amorphous InGaZnO4 (cooled at 3 K/ps), O atom (neighbours Ga at 1.84 Å (which has 4 O), Ga at 1.86 Å (4 O), In at 2.18 Å (5 O)), defect-free, quenched sample 3, 1 eV broadening, energy scale calibrated to ZnO's measured peak / r2SCAN with half a core hole (remark: such values missed their lab check; a learned potential made the glass) / leading-edge position of the O K-edge XAS at σ<sub>abs</sub> = 0.25 Mb: 532.74 eV / E<sub>centroid</sub> (O K-edge XAS, 528–548 eV): 538.97 eV / energy of the sole O K-edge XANES peak: 536.3 eV